At the DFT (r2SCAN) level, orthorhombic Mg2TaN3 (Cmc21, no. 36) shows a volume of 13.2 Å³ per atom. At the r2SCAN+rVV10 level, monoclinic BaAg2F5 (C2/m, no. 12) shows a calculated band-gap energy of 0.00 eV. According to r2SCAN+rVV10, Cs2GaNpBr6 (C2/m) has a net magnetization of 0.40 μB per atom. According to DFT (r2SCAN), rhombohedral YCu2Au4Al (R-3m, no. 166) has an optical reflectivity R at 450 nm of 53 %, an optical reflectivity R at 550 nm of 60 %, an optical reflectivity R at 633 nm of 76 % and an optical reflectivity R at 650 nm of 77 %. At the r2SCAN shifted to the HSE06 gap level, orthorhombic Y3SbS6 (Cmc21, no. 36) shows a refractive index along the a axis at 589 nm of 2.89, an index of refraction along b at a wavelength of 589 nm of 4.11 and an index of refraction for c-polarized light (589 nm) of 3.45. At the DFT (r2SCAN) level, monoclinic RbK2PdF6 (P21/c, no. 14) shows an effective density of states in the valence band at room temperature of 1.3e+21 cm^-3, an energy separation to the next valence band of the same spin of 0.00 eV and a splitting between the highest spin-up and highest spin-down valence states of 1.17 eV. At the DFT (r2SCAN) level, monoclinic La2Ti3O9 (P21, no. 4) shows a shear modulus of elasticity of 29.8 GPa, a modulus of elasticity of 79.9 GPa, a Poisson's ratio of 0.34, a ρ_calc of 4.75 g/cm^3, a bulk modulus under hydrostatic loading of 78.4 GPa and a universal anisotropy index A^U of 2.6. At the DFT (r2SCAN) level, orthorhombic LiMnPaS4 (Imma, no. 74) shows an energy separation to the next valence band of the same spin of 0.00 eV. At the r2SCAN+rVV10 level, monoclinic KTl2In3Br6 (C2/m, no. 12) shows an energy above the convex hull of 44 meV per atom, an energy of cohesion of 2.85 eV/atom, a ρ_calc of 5.24 g/cm^3 and an E_form (SOC) of -0.942 eV/atom. According to DFT (r2SCAN), monoclinic Li2CoGeS4 (Pc, no. 7) has an elastic constant C11 of 84.1 GPa, an elastic constant C12 of 25.8 GPa, an elastic constant C13 of 28.2 GPa, an elastic constant C22 of 78.8 GPa, an elastic constant C23 of 37.2 GPa and an elastic constant C33 of 64.9 GPa. According to r2SCAN+rVV10, hexagonal NaTi3Bi5 (P6/mmm, no. 191) has a ρ × λ (worst axis) of 134 ×10⁻¹⁶ Ω m². According to r2SCAN+rVV10, triclinic C16H18N2O3S (P-1, no. 2) has a hole effective mass at 16° from the a* axis of 9.3 mₑ and a mh* (∥ b) of 16 mₑ. At the DFT (r2SCAN) level, Ti2CrCoIr2Ga2 (P-4m2) shows a magnitude of the spin contribution to the chromium magnetic moment in the presence of SOC of 2.70 μ_B, a magnitude of the spin contribution to the cobalt magnetic moment in the presence of SOC of 1.60 μ_B and a total spin magnetization with SOC of 0.99 μB per formula unit. According to r2SCAN+rVV10, monoclinic CsCu2Sc3Te6 (C2/m, no. 12) has an EFG Vzz (Cs) of 6.89 ×10²¹ V/m², a ηQ(Cs) of 0.70, an absolute value of eQV_zz/h at the cesium nucleus of 0.572 MHz, a highest nuclear quadrupole resonance frequency of cesium of 0.116 MHz, an EFG Vzz (Cu) of 1.24 ×10²¹ V/m² and a ηQ(Cu) of 0.70. According to r2SCAN+rVV10, tetragonal ZnGa2Te4 (P-42m, no. 111) has an electron density-of-states effective mass of 0.41 mₑ, an effective conduction band density of states (300 K) of 6.5e+18 cm^-3, an energy separation between the two lowest conduction bands of 0.00 eV, a hole eff. mass of 0.53 mₑ, an effective hole mass for density of states calculations of 2.0 mₑ and an effective density of states in the valence band at room temperature of 6.9e+19 cm^-3. According to DFT (r2SCAN), monoclinic CsNa3Hg (P21/m, no. 11) has an absorptive part of the interband relative permittivity at 3 eV of 0.92 and an absorptive part of the interband relative permittivity at 5 eV of 0.99.